First-principles data

a shorted MIM capacitor with a wurtzite Al₀.₆₇Sc₀.₃₃N(0001) dielectric and Al(111) electrodes (8 cation planes thick, ordered alloy with zigzag chains of the rarer cation, fcc Al strained to fit the film, abrupt single-domain model, polarized from bottom to top, with one N moved from the film's outermost layer into the electrode at the bottom interface, one per 55 Å², neutral cell) was studied in LDA on r²SCAN+rVV10 geometries (remark: not checked against measurements; an electrode reconstructed), where its energy change on moving that nitrogen atom into the electrode equals 1.67 eV.
Within RPBE on r²SCAN+rVV10 geometries, a shorted capacitor of wurtzite AlN (0001) between O-ended RuO2(101) electrodes (8 cation planes thick, rutile RuO2 strained to fit the film, single domain, polarized from bottom to top, with one N moved from the film's outermost layer into the electrode at the top interface, one per 50 Å², neutral cell) (remark: not checked against measurements; an electrode reconstructed) is found to have an energy change on moving that nitrogen atom into the electrode of 5.86 eV.